DFT results

compound  space group  case  theory  remark  result
Pb3Ti2SnO9  #8  uniaxial strain ε = -1.5% along [001]  r²SCAN  doubtful  mean electron mass 1.44 m_e
Zr4AsSe5  #12  +2.4% (001) biaxial strain  r²SCAN  -  volume 24.6 Å³/atom
Ag2CuSiO4  #82  -  LDA  -  density of states within about 0.2 eV of the Fermi level 0.720 states/eV per atom; spin polarisation near the Fermi level -71.44 %; largest spin moment on one atom 0.472 μB
Mg2YSbO6  #146  applied [0001]–[1-100] shear of +2.4%  PET-MAD-S 1.6 (machine-learned potential)  -  energy relative to the unstrained cell 1.848 meV/atom; shear stress 2.106 GPa
Ga2Al4P3Sb3  #25  -  r²SCAN  -  hole mass (harmonic mean over directions) 0.220 m_e; energy relative to the P-4m2 order with 22% unlike pairs 0.574 meV/atom
Hg2SnGeSb3P  P1  -  PET-MAD-S 1.6 (machine-learned potential)  -  volume 30.7 Å³/atom
Zn2Ge3O8  #12  -  GGA-PBEsol  -  shear modulus (Hill average) 47.46 GPa; Young's modulus (Hill average) 129.7 GPa; Poisson's ratio (Hill average) 0.366; longitudinal speed of sound in a polycrystal 6.208 km/s; transverse speed of sound in a polycrystal 2.854 km/s
MoS3 (molybdenum trisulphide)  #62  +2.4% (001) biaxial strain  non-SCC DFTB+LJ (tight binding)  doubtful  hole mass (harmonic mean over directions) 2.798 m_e
Ca4Co3Ir3Pb2  R-3m  -  LAK  -  density of states within about 0.4 eV of the Fermi level 0.597 states/eV per atom; spin polarisation near the Fermi level -33.78 %; largest spin moment on one atom 1.951 μB
TlInF6  #148  -  SCAN  -  calculated band gap 3.38 eV
Hf2VWC4  #12  constrained to the Hf2NbWC4 lattice  r²SCAN  -  density of states within about 0.2 eV of the Fermi level 0.376 states/eV per atom
BeZnSiGeAs4  #5  C2 ordered phase  AK13  -  hole mass (harmonic mean over directions) 0.264 m_e
palmierite-type Ba3Nb2O8  -  -  HSE  -  energy of formation -3.06 eV/atom
C4H10N2S4  #14  -  rVV10  doubtful  hole mass (harmonic mean over directions) 1.311 m_e
Cr4NiGaC2  #187  uniaxial strain ε = +0.75% along [11-20]  r²SCAN  -  reflectance at 589 nm 59.88 %; refractive index at 589 nm 3.296; extinction coefficient at 589 nm 3.795; refractive index at 193 nm 1.829; extinction coefficient at 193 nm 2.938
Cu2ZnSnS3Se  #9  +1% (001) biaxial strain  PET-MAD-S 1.6 (machine-learned potential)  -  energy relative to the unstrained cell 1.248 meV/atom; mean in-plane stress, positive in tension 1.008 GPa